First-principles data

skutterudite CeP12Ru4 was studied in r2SCAN, where its G equals 119 GPa, its tensile modulus equals 292 GPa, its Poisson coefficient equals 0.22, its ρ_calc equals 5.80 g/cm³, its incompressibility K equals 174 GPa and its universal anisotropy index (5G_V/G_R + K_V/K_R − 6) equals 0.00. CuSe3Te [P-1] was studied in r2SCAN+rVV10, where its G equals 8.5 GPa, its tensile modulus equals 22.6 GPa, its Poisson coefficient equals 0.32, its ρ_calc equals 5.24 g/cm³, its incompressibility K equals 18.7 GPa and its universal anisotropy index (5G_V/G_R + K_V/K_R − 6) equals 5.7.